Ru₅VZr₂B₂ [P4/mbm, No. 127]
functional: r²SCAN
minimum ruthenium–boron bond distance d_min: 2.22 angstrom
minimum vanadium–ruthenium bond distance d_min: 2.59 angstrom
minimum zirconium–boron bond distance d_min: 2.65 angstrom

UCI [C2/m, No. 12]
functional: r2SCAN+rVV10
C–C nearest-neighbor distance: 1.40 angstrom
minimum uranium–carbon bond distance d_min: 2.29 angstrom
minimum uranium–iodine bond distance d_min: 3.15 angstrom

Na3Ni2SnO6 [P-1]
functional: r2SCAN+U
minimum nickel–oxygen bond distance d_min: 1.95 angstrom
minimum tin–oxygen bond distance d_min: 2.04 angstrom
minimum sodium–oxygen bond distance d_min: 2.29 angstrom

SnAgCaSr [F4̄3m, No. 216]
functional: r²SCAN
minimum calcium–silver bond distance d_min: 3.35 angstrom
minimum strontium–silver bond distance d_min: 3.35 angstrom
minimum strontium–tin bond distance d_min: 3.35 angstrom

Bi₂Pd₉Y [P4/mmm, No. 123]
functional: r²SCAN
Pd–Pd nearest-neighbor distance: 2.86 angstrom
minimum palladium–bismuth bond distance d_min: 2.88 angstrom
minimum yttrium–palladium bond distance d_min: 2.90 angstrom

Zn₅RuTi₆ [Cmmm, No. 65]
functional: r²SCAN
minimum titanium–ruthenium bond distance d_min: 2.65 angstrom
minimum titanium–zinc bond distance d_min: 2.68 angstrom

Ta₂LiNaS₄ [P3̄m1, No. 164]
functional: r²SCAN
minimum tantalum–sulfur bond distance d_min: 2.49 angstrom
minimum lithium–sulfur bond distance d_min: 2.55 angstrom
minimum sodium–sulfur bond distance d_min: 2.79 angstrom

HfCu₂Se₃ [C2/m, No. 12]
functional: r²SCAN
minimum copper–selenium bond distance d_min: 2.40 angstrom
minimum hafnium–selenium bond distance d_min: 2.55 angstrom

ZnBa₂Si [P2₁/m, No. 11]
functional: r²SCAN
minimum zinc–silicon bond distance d_min: 2.62 angstrom
minimum barium–zinc bond distance d_min: 3.40 angstrom

Au₃Pd₄Zr [I4/mmm, No. 139]
functional: r²SCAN
minimum palladium–gold bond distance d_min: 2.80 angstrom
minimum zirconium–palladium bond distance d_min: 2.80 angstrom

InPd₉La₂ [Cmmm, No. 65]
functional: r²SCAN
minimum palladium–indium bond distance d_min: 2.67 angstrom
Pd–Pd nearest-neighbor distance: 2.67 angstrom
minimum lanthanum–palladium bond distance d_min: 3.07 angstrom

ZrHfSbP [P6₃mc, No. 186]
functional: r²SCAN
minimum hafnium–phosphorus bond distance d_min: 2.58 angstrom
minimum zirconium–phosphorus bond distance d_min: 2.61 angstrom
minimum hafnium–antimony bond distance d_min: 2.93 angstrom